{"compound": "tantalum mononitride (TaN)", "space_group": "P-62m, hexagonal", "system": "one S atom captured by the N monovacancy, S coordination: 5 Ta + 2 N, incl. E_f of the N vacancy, μ_S from S2(g), μ_N from elemental N", "method": "r2SCAN+rVV10 on rescaled r2SCAN geometries", "remark": "not checked against measurements", "solution energy without ZPE correction [eV]": 3.56, "ΔE_sol (with r2SCAN ZPE correction) [eV]": 3.62}
{"compound": "2H-aluminum nitride", "system": "Va_{N}–Sc_{Al} complex, most stable configuration of each charge state", "method": "HSE06", "remark": "not checked against measurements", "change in defect formation energy at -1.5% volumetric strain under hydrostatic deformation, charge state -1, Fermi level at the VBM [meV]": 116, "change in defect formation energy at +1.5% volumetric strain under hydrostatic deformation, charge state -1, Fermi level at the VBM [meV]": -123, "formation energy at -2% (001) biaxial strain relative to the unstrained crystal, charge state -1, Fermi level at the valence band maximum [meV]": 406, "formation energy at +2% (001) biaxial strain relative to the unstrained crystal, charge state -1, Fermi level at the valence band maximum [meV]": -484, "formation energy at -1% strain under [100] uniaxial stress relative to the unstrained crystal, charge state -1, energetically most favourable orientation, Fermi level at the valence band maximum [meV]": 66, "formation energy at +1% strain under [100] uniaxial stress relative to the unstrained crystal, charge state -1, energetically most favourable orientation, Fermi level at the valence band maximum [meV]": -115}
{"compound": "dissociation of adsorbed N2H4 into adsorbed NH2NH and H on Ir(111) at an EtCp precoverage of 1.2 nm⁻²", "system": "simulation cell of 1.61 nm² in the surface plane", "method": "harmonic transition-state theory on rev-vdW-DF2", "remark": "this method missed its lab check on clean surfaces' barriers", "log10 kf(200 °C) in s⁻¹": 6.1, "log10 kf(300 °C) in s⁻¹": 7.1, "log10 kf(400 °C) in s⁻¹": 7.8, "log10 of the reverse reaction rate per site in s⁻¹ at unit coverages and 300 °C": 6.0}
{"compound": "amorphous indium gallium oxide with an atomic In:Ga ratio of 1:5", "system": "Ga atom (neighbours O at 1.78, 1.85, 1.91 and 1.96 Å; nearest metal In at 3.10 Å; 1.64 Å from the defect) at an O vacancy (charge +2; the missing O was bonded to 3 Ga; nearest metals Ga at 1.6 Å, Ga at 2.4 Å, Ga at 3.1 Å, In at 3.3 Å and Ga at 3.6 Å)", "method": "LAK ΔSCF on r2SCAN geometries", "remark": "not checked against measurements; a learned potential made the glass; includes a lasting rearrangement of the glass; without the cell's charged background, about 0.2 eV higher per unit of positive charge", "Ga 2p core-level shift (CLS) from the mean Ga binding energy in the pristine film [eV]": 0.13}
{"compound": "water-induced rupture of the Ge–Ge bond in the model germanium cluster GeH(GeH3)2-GeH3 with the aid of H3PO4 in aqueous medium", "system": "adduct-free direct pathway, 1 M etchant, 3 added explicit waters", "method": "ωB97M-V/C-PCM//B3LYP-D4", "remark": "this method missed its lab check; rough, as its top isn't a saddle; ωB97M-V's barriers for Ge and SiGe are far above those from measured etch rates", "overall free-energy barrier ΔG‡ (25 °C, largest climb from the reactants or any earlier minimum) [kJ/mol]": 207.4, "base-10 logarithm of the per-bond Eyring rate in s⁻¹ at 25 °C and an etchant concentration of 1 mol L⁻¹": -23.5}
{"compound": "the reactant complex of the gas-phase protolysis Ta(N(CH3)2)5 + HCOOH → Ta(N(CH3)2)4(HCOO) + HN(CH3)2", "system": "singlet", "method": "ωB97X-D3(BJ)", "d(H–N) for the bond formed by the reaction [Å]": 1.63, "Mayer bond order (MBO) of the H–N bond created during the reaction": 0.18}
{"compound": "orthorhombic tantalum(V) nitride", "system": "Pd_{Ta} defect, Wyckoff position 4c, coordinated by 6 N at an average distance of 2.08 Å", "method": "HSE06", "remark": "a further charge may be stable", "most positive stable charge [e]": 3}
{"compound": "non-crystalline In–Ga–Zn oxide with [In]:[Ga]:[Zn] = 2:1:2", "system": "In atom (bonded to 6 O; 3.66 Å from the defect) at an O vacancy holding one H (charge +1; as H on metal; the missing O was bonded to 1 Ga and 3 Zn; nearest metals Zn at 2.0 Å, Zn at 2.2 Å, Ga at 2.3 Å, Zn at 2.7 Å and Zn at 3.3 Å)", "method": "r2SCAN", "remark": "not checked against measurements; a learned potential made the glass; without the cell's charged background, about 0.2 eV higher per unit of positive charge; with the core hole its sign may differ", "ΔEB(In 1s, initial state) with respect to the pristine-film In average [eV]": -0.39, "ΔEB(In 1s, initial state) with respect to the same site in the defect-free cell [eV]": -0.01}
{"compound": "layered hexagonal (held flat) AlN with Mg on 25% of the cation sites and Zr on 25% of the cation sites, with the dopants confined to every second basal plane", "system": "relaxed lattice, Al24Mg12Zr12N48 simulation cell", "method": "r2SCAN+rVV10", "mean Mg charge state from Bader partitioning, positive for electron loss [e]": 1.71, "mean Al charge state from Bader partitioning, positive for electron loss [e]": 2.48, "mean Zr charge state from Bader partitioning, positive for electron loss [e]": 2.34, "mean N charge state from Bader partitioning, positive for electron loss [e]": -2.25}
{"compound": "the reaction Si3H8* → SiH3SiH2* + SiH3* on Si-terminated tetragonal WSi2(112) precovered with 14.5 F per nm²", "system": "1.24 nm² cell", "method": "harmonic transition-state theory on r2SCAN+rVV10//rev-vdW-DF2", "remark": "the same calculation in rev-vdW-DF2 missed its lab check on clean surfaces' barriers; the surface itself rearranges; the layer rearranges into a lower form than its reference; the layer has a lower arrangement that the search missed; counts from the reactant's rearranged layer; may include a further rebuilding of the surface; a lower path may have been missed; only an estimate, as no saddle converged", "log10 kf(200 °C) in s⁻¹": -16.8, "log10 kf(300 °C) in s⁻¹": -12.0, "log10 kf(400 °C) in s⁻¹": -8.7}
{"compound": "the gas-phase insertion TiBr4 + GeH2 → Ti(GeH2Br)Br3", "method": "transition-state theory with Eckart tunneling on CCSD(T)//ωB97X-D3(BJ)", "remark": "the same calculation in ωB97M-V missed its lab check on rates; overstated, as the saddle lies below the reactants; may be far slower at low pressure; its basis overbinds saddles with such heavy atoms, so the barrier is probably too low", "log10 of the high-pressure-limit rate constant (cm³ molecule⁻¹ s⁻¹) at 100 °C": -10.0, "log10 of the high-pressure-limit rate constant (cm³ molecule⁻¹ s⁻¹) at 200 °C": -10.6, "log10 of the high-pressure-limit rate constant (cm³ molecule⁻¹ s⁻¹) at 300 °C": -11.0, "log10 of the high-pressure-limit rate constant (cm³ molecule⁻¹ s⁻¹) at 400 °C": -11.3}
{"compound": "amorphous In-Ga-Zn oxide (In:Ga:Zn = 5:1:3)", "system": "Zn atom (bonded to 5 O; to 4 O without the defect; 3.18 Å from the defect) at interstitial H (charge -1; as a hydroxyl; nearest metals Zn at 2.5 Å, Zn at 2.8 Å, In at 2.8 Å, In at 2.8 Å and Zn at 2.8 Å)", "method": "r2SCAN", "remark": "not checked against measurements; a learned potential made the glass; it may ionize in a larger cell; metals trap two of the electrons, and in HSE06 such forms are almost never as stable as charge +1; includes a lasting rearrangement of the glass; without the cell's charged background, about 0.2 eV higher per unit of positive charge; with the core hole its sign may differ", "ΔEB(Zn 1s, initial state) with respect to the pristine-film Zn average [eV]": 0.28, "ΔEB(Zn 1s, initial state) with respect to the same site in the defect-free cell [eV]": 0.17}
{"compound": "bare rutile SnO2(110)", "system": "ordered monolayer of the carboxylic acid C8H8O2 (R-COOH → RCOO* + H*, R = benzyl, H* on a surface anion)", "method": "rev-vdW-DF2", "remark": "this kind of calculation missed its lab check; sensitive to the slab's thickness; at one density or more, not every molecule is bonded to the surface; at one density or more, protons moved, so the layer isn't quite the equation's product", "surface coverage that minimizes the energy per molecule (out of 2.33, 3.11 and 4.66) [molecules/nm²]": 2.33}
{"compound": "InSb:C (F-43m, N_C = 4.5×10²⁰ cm⁻³, 3.12% of Sb sites)", "system": "ordered doping with neutral centers, lattice parameters constrained to undoped r2SCAN+rVV10 values, excluding spin-orbit coupling", "method": "TASK on r2SCAN geometries", "remark": "the same calculation in HSE06 missed its lab check", "computed change in Eg on adding as many holes to the undoped host in jellium [eV]": 0.004, "upward shift of the absorption onset energy (pristine host, same hole density, uniform neutralising background) [eV]": 0.410, "m*h,opt of the undoped host at matched carrier density with jellium compensation [m_e]": 0.364, "unscreened ħω_p (undoped host, same hole concentration in jellium) [eV]": 1.31}
{"compound": "amorphous gallium zinc oxide with an atomic Ga:Zn ratio of 1:1", "system": "O atom (bonded to 1 Ga and 2 Zn; 3.13 Å from the defect) at interstitial H (charge -1; as H on metal; nearest metals Zn at 1.6 Å, Ga at 2.1 Å, Ga at 2.4 Å, Zn at 3.0 Å and Zn at 3.1 Å)", "method": "r2SCAN", "remark": "not checked against measurements; a learned potential made the glass; usually not the lowest form at this charge; without the cell's charged background, about 0.2 eV higher per unit of positive charge; with the core hole its sign may differ", "ΔEB(O 1s, initial state) with respect to the pristine-film O average [eV]": -0.39, "ΔEB(O 1s, initial state) with respect to the same site in the defect-free cell [eV]": -0.01}
{"compound": "reaction Ru(EtCp)* → Ru(cyclo[C(CHCH3)CHCHCHCH])* + H* on Ru(10-11)", "method": "harmonic transition-state theory on r2SCAN+rVV10//rev-vdW-DF2", "remark": "the same calculation in rev-vdW-DF2 missed its lab check on barriers; an adsorbate's ring lies on the surface, and has nearly left its metal", "log10 of the reverse reaction rate per site in s⁻¹ at unit coverages and 300 °C": 2.7}